Calculated properties

With r2SCAN+rVV10, we obtain for DyCl₃ (dysprosium chloride) in Cmcm (at T = 300 K) a median speed (heat carriers along the worst direction) of 1.3 km/s and a median lifetime (heat carriers along the worst direction) of 27 ps.
Calculations on CaGa₄O₇ (calcium gallium oxide) in C2/c with DFT-r2SCAN (remark: without LO-TO splitting) yield a highest zone-center phonon frequency of 805 cm⁻¹.
With r2SCAN with spin–orbit coupling, we obtain for electrons in SrCaP2 in P-62m (remark: The undoped crystal's own electrons and holes change the coefficient by 10 μV/K or more up to 10¹⁹ per cm³ at 900 K, and the second set's often at heavier doping and lower temperature too. Those values hang on the gap, and on giving electrons and holes the same relaxation time. r2SCAN usually makes a gap too narrow. HSE06 gives these bands a gap of 1.11 eV) a Seebeck coefficient at 600 K (doping 1e+18 per cm³) of -657 μV/K, a Seebeck coefficient at 600 K (doping 1e+19 per cm³) of -466 μV/K, a Seebeck coefficient at 600 K (doping 1e+20 per cm³) of -281 μV/K and a Seebeck coefficient at 600 K (doping 1e+21 per cm³) of -114 μV/K.
Calculations on holes in InAl(BO3)2 in R-3 with r2SCAN with spin–orbit coupling yield a Seebeck coefficient at 600 K (doping 1e+18 per cm³) of 863 μV/K, a Seebeck coefficient at 600 K (doping 1e+19 per cm³) of 664 μV/K, a Seebeck coefficient at 600 K (doping 1e+20 per cm³) of 466 μV/K and a Seebeck coefficient at 600 K (doping 1e+21 per cm³) of 270 μV/K.